Task: estimate the r2SCAN result for Sr4Pd5Zn3 [P-6m2, no. 187] (species: F2).
Answer: energy liberated on incorporation of F2 12.37 eV per molecule and F2 mass uptake (step 1) 3.5 %